First-principles data

amorphous InGaZnO4 of low density (4.75 g/cm³), In atom (neighbours O at 2.06, 2.07, 2.13, 2.25, 2.28 and 2.31 Å; nearest metal Ga at 3.01 Å; 6.8 Å from the defect) at an O vacancy holding one H (charge 0; as H on metal; the missing O was bonded to 3 In; nearest metals In at 2.2 Å, In at 2.3 Å, In at 2.4 Å, Zn at 3.2 Å and In at 3.7 Å); HSE06 on r2SCAN geometries (remark: a learned potential made the glass; it may ionize in a larger cell; this form is never the stable one in HSE06); l = 0 component of the spin population in the atom's PAW augmentation sphere 0.003 electrons; p component of the local spin magnetization in the PAW sphere 0.001 electrons; atomic d spin population ρ_d within the PAW radius 0.000 electrons
a-Ga-Zn-O (cation ratio Ga:Zn = 1:1), Ga atom (neighbours O at 1.86, 1.87 and 2.06 Å; nearest metal Ga at 3.01 Å; 1.84 Å from the defect) with the most spin in its sphere at an O vacancy holding one H (charge 0; as H on metal; the missing O was bonded to 2 Ga and 1 Zn; nearest metals Ga at 1.8 Å, Ga at 1.8 Å, Ga at 3.5 Å, Zn at 3.6 Å and Zn at 3.6 Å); HSE06 on r2SCAN geometries (remark: a learned potential made the glass; this form is never the stable one in HSE06); l = 0 component of the spin population in the atom's PAW augmentation sphere 0.221 electrons; p component of the local spin magnetization in the PAW sphere 0.110 electrons; atomic d spin population ρ_d within the PAW radius 0.003 electrons